Computed values

Formula, Space group, Case, Theory, Remark, Formation energy [eV]
PtAl₄Si, No. 123, "neutral platinum-on-aluminum antisite defect, 24-atom cell, from the pure elements", PET-OMat-S (machine-learned potential), -, -0.53
Ca2VN3, Cmc21, "neutral N vacancy (5-fold site), 36-atom cell, from the pure elements", HSE06, -, 3.00
CaAlB₃O₇, No. 67, "neutral oxygen-site vacancy (site 2 of 3), 48-atom cell, from the pure elements", r2SCAN+D3(BJ), -, 6.99
Y₄AgZn, No. 123, "neutral yttrium-on-zinc antisite defect, 24-atom cell, from the pure elements", SOGGA, doubtful: it includes the strain energy of another functional's geometry, 1.45
Pd₅AuAg₂, No. 55, "neutral gold-on-palladium antisite defect (site 1 of 3), 32-atom cell, from the pure elements", SevenNet-l3i5 (machine-learned potential), -, -0.21
FeSO₄, No. 31, "neutral oxygen-site vacancy (site 1 of 3), 24-atom cell, from the pure elements", r2SCAN+rVV10, not the ground state; doubtful: it includes the strain energy of another functional's geometry, 2.83
Na2TiGeO5, P4/nmm, "neutral Ge vacancy, 36-atom cell, from the pure elements", r2SCAN, -, 11.73
Ga₆Al₂P₃As₅, No. 6, "neutral arsenic-on-aluminum antisite defect (site 2 of 2), 32-atom cell, from the pure elements", WC, doubtful: it includes the strain energy of another functional's geometry, 2.44